DFT results

We ran ωB97M-V//ωB97X-D3(BJ) on gaseous MgH⁻ (anion of: magnesium monohydride) and found that its ground-state spin multiplicity is 1. We ran PBEsol on HSE06 geometries on N on Ga's site in wurtzite GaN (P63mc) (charge +1, spin 1/2, about C3v symmetry, nucleus: Ga with 4 N at 1.87 to 1.96 Å, 3.51 Å from the atom with the most spin, mean of 3 alike) and found that its quadrupole coupling eQVzz/h of ⁶⁹Ga is -19.1 MHz and its net spin on the atom (in its Voronoi cell) is 0.004 electrons. When oxygen vacancy in amorphous mixed In–Zn oxide, metal ratio In:Zn = 5:1 (mean across samples) is calculated with DD-PBE0 + transition-state theory with r2SCAN prefactors (remark: a learned potential made the glass; not checked against measurements), the log10 of the defect's diffusivity in cm²/s (at 100 °C, Fermi level at the conduction band minimum, with trapping at charge 0) is -17.1, the log10 of the defect's diffusivity in cm²/s (at 200 °C, Fermi level at the conduction band minimum, with trapping at charge 0) is -13.8, the log10 of the defect's diffusivity in cm²/s (at 300 °C, Fermi level at the conduction band minimum, with trapping at charge 0) is -11.6 and the log10 of the defect's diffusivity in cm²/s (at 400 °C, Fermi level at the conduction band minimum, with trapping at charge 0) is -10.2. When the reaction step from Al(CH<sub>3</sub>)<sub>3</sub>I* and MoO<sub>2</sub>I* to Al(CH<sub>3</sub>)<sub>2</sub>I* and MoO<sub>2</sub>(CH<sub>3</sub>)I* on the Mo(110) facet is calculated with harmonic transition-state theory on optB88-vdW//rev-vdW-DF2 (remark: the same calculation in rev-vdW-DF2 missed its lab check on barriers; an adsorbate has partly split; a pose with a barely broken bond is lower; a bond is so stretched that an adsorbate may be little more than its pieces; close to its periodic image, so may depend on the cell's size; the path may rise further; the barrier may be far too high, as the path may not begin at the reactant's lowest pose; only an estimate, as no saddle converged; a reactant or product has no intact minimum), the log10 of the forward rate constant in s⁻¹ (200 °C, per site at unit coverages) is 8.1, the log10 of the forward rate constant in s⁻¹ (300 °C, per site at unit coverages) is 8.8 and the log10 of the forward rate constant in s⁻¹ (400 °C, per site at unit coverages) is 9.2. When near-interfacial V_O in an amorphous SiO<sub>2</sub>/InGaZnO<sub>4</sub> bilayer, both layers amorphous (1.3 Å into the amorphous InGaZnO4 from interface 1, total charge 0, reaction: the O vacancy + H2 → 2 H on its cations) is calculated with HSE06 hybrid DFT (remark: one path at one site in one model; not checked against measurements), the energy of the initial state relative to the neutral site alone and H2 in the gas is 0.74 eV, the energy of the transition state relative to the neutral site alone and H2 in the gas is 1.45 eV and the energy of the final state relative to the neutral site alone and H2 in the gas is 0.53 eV. When an O atom (bonded to 2 In, 1 Ga and 1 Zn; 3.65 Å from the defect) at interstitial H (charge +1; as a hydroxyl; nearest metals Zn at 2.5 Å, In at 2.6 Å, Ga at 2.9 Å, Zn at 2.9 Å and Zn at 3.1 Å) in amorphous InGaZnO4 (cooled at 3 K/ps) is calculated with LAK on r2SCAN geometries (remark: such values missed their lab check; a learned potential made the glass; includes a lasting rearrangement of the glass), the quadrupole coupling C_Q of ¹⁷O is -2.65 MHz. We ran harmonic transition-state theory on optB88-vdW//rev-vdW-DF2 on the elementary step Ir(C<sub>2</sub>H<sub>4</sub>)* → Ir* + C<sub>2</sub>H<sub>4</sub>* on the Al/Ir-terminated IrAl(110) slab (remark: the same calculation in rev-vdW-DF2 missed its lab check on barriers; no saddle was found on the path) and found that its log10 of the forward rate constant in s⁻¹ (200 °C) is 1.0, its log10 of the forward rate constant in s⁻¹ (300 °C) is 3.2, its log10 of the forward rate constant in s⁻¹ (400 °C) is 4.7 and its log10 of the backward rate constant in s⁻¹ (300 °C, per site at unit coverages) is 7.4. When a freestanding HfO<sub>2</sub> thin film with (111) surfaces and 5 cation layers derived from the cubic P-43m structure (at -1.5% biaxial strain, bare, held to its symmetry) is calculated with one-shot HSE06 on r2SCAN+rVV10 orbitals and geometries (remark: not checked against measurements; keeps its phase only while its symmetry is held; the k-mesh can miss a band edge), the ionisation energy (polarization's positive face) is 7.97 eV, the ionisation energy (polarization's negative face) is 8.05 eV, the electron affinity (polarization's positive face) is 2.19 eV, the electron affinity (polarization's negative face) is 2.27 eV and the calculated band gap (counting any surface states) is 5.78 eV. When the aqueous half-reaction [CrO2(OH)2] + 2 H2O + 3 H⁺ + 3 e⁻ ⇌ [Cr(OH)3(H2O)3] is calculated with ωB97M-V/SMD//B3LYP-D4 with no outer waters (remark: this method missed its lab check; the method's mean absolute error on like measurements is 0.49 V), the standard reduction potential vs SHE is 1.33 V. When the reaction N<sub>2</sub>H<sub>5</sub>⁺(aq) ⇌ N<sub>2</sub>H<sub>4</sub>(aq) + H⁺(aq) (ligand, in any protonation state: hydrazine) is calculated with DLPNO-CCSD(T)/CBS//B3LYP-D4 plus ωB97M-V/SMD solvation with no outer waters and a literature proton hydration energy (remark: the same calculation in ωB97M-V/SMD missed its lab check; the method's mean absolute error on like measurements is 3.2 log units), the pKa at 25 °C is 7.6. We ran r2SCAN meta-GGA on an O atom (bonded to 1 In, 1 Ga and 2 Zn; 3.14 Å from the defect) at an O vacancy holding one H (charge -1; as H on metal; the missing O was bonded to 1 In, 2 Ga and 1 Zn; nearest metals Zn at 1.8 Å, In at 2.2 Å, Ga at 2.4 Å, Ga at 3.1 Å and Zn at 3.4 Å) in amorphous 1:2:1 indium-gallium-zinc oxide (remark: not checked against measurements; a learned potential made the glass; it may ionize in a larger cell; metals trap two of the electrons, and in HSE06 such forms are almost never as stable as charge +1; without the cell's charged background, about 0.2 eV higher per unit of positive charge; with the core hole its sign may differ) and found that its initial-state O 1s binding-energy shift (relative to its element's mean in the defect-free film) is -0.28 eV and its initial-state O 1s binding-energy shift (relative to the same atom without the defect) is 0.00 eV. When the fcc Ir(111)/B (6.9 atoms/nm²)/fcc Ir(111) interface (order bottom → top, close-packed rows parallel, leads in twin relation) is calculated with r2SCAN meta-GGA (remark: an idealized interface), the mean Bader charge of the interlayer's B atoms is 0.39 e and the shortest B-Ir distance is 2.11 Å. We ran r2SCAN meta-GGA on Sb-substituted Si<sub>3</sub>Ge (P-4m2, 2.08% of Si atoms replaced, dopant density 7.5×10²⁰ cm⁻³) (ordered alloy, periodic array of neutral dopants, site beside 2 Si and 2 Ge, at the undoped r2SCAN lattice, site symmetry mm2) (remark: not checked against measurements; another form is close in energy, and other methods may prefer it) and found that its change from spin-orbit coupling in the Fermi level's depth in the band (undoped host with as many electrons in rigid bands) is 0.000 eV. We ran GGA-PBEsol on the band of the antisymmetric Si-Cl stretch of Cl bonded to Si (one mode per cell) at the reacting site after the step O-H* + SiHCl3 → O-SiHCl2* + HCl on amorphous SiO<sub>2</sub> with 4.1 OH/nm² (1.5 nm² surface cell) (remark: such values missed their lab check in r2SCAN+rVV10; one small patch, and a learned potential made the glass; the product may have lower forms) and found that its harmonic wavenumber is 570 cm-1. We ran r2SCAN meta-GGA on an O atom (bonded to 3 In at 2.04 to 2.09 Å) in In<sub>2</sub>O<sub>3</sub> in the amorphous phase (pristine, quenched model 2) (remark: such values missed their lab check; a learned potential made the glass) and found that its quadrupole coupling C_Q of ¹⁷O is 5.32 MHz and its field-gradient asymmetry η is 0.46. When splitting of Ti(NH)I4* into TiI4* + NH* on the mixed nitrogen/titanium-terminated TiN(100) surface is calculated with harmonic transition-state theory on RPBE//rev-vdW-DF2 (remark: the saddle has no imaginary mode on a rigid slab), the log10 of the forward rate constant in s⁻¹ (200 °C) is -11.1, the log10 of the forward rate constant in s⁻¹ (300 °C) is -7.1 and the log10 of the forward rate constant in s⁻¹ (400 °C) is -4.2.